Task: estimate the GGA-PBE result for Ti substituting for Ta (site 2 of 2) in NaLiTa2O6 (R3) (1 in 8) (remark: doubtful).
Answer: total spin magnetic moment of the cell 0.999 μB

Task: estimate the LDA result for a free-standing 2D crystal of Bi2InSbS2Te4 (#6) (1L) (remark: doubtful: it includes the strain energy of another functional's geometry).
Answer: formation enthalpy -0.24 eV per atom

Q: What does r²SCAN give for a neutral nickel vacancy in TiNiSi2 (#123) (32-site supercell, all Δμ = 0 relative to the elemental phases) (remark: doubtful: it includes the strain energy of another functional's geometry)?
A: The E_form is 0.83 eV.

Q: What does GGA-PBE give for V substituting for Zr (site 3 of 3) in ZrSiC2 (P3m1) (11.1% V) (remark: doubtful)?
A: The total spin magnetic moment of the cell is 0.252 μB and the maximum spin magnetic moment on a single atom is 0.104 μB.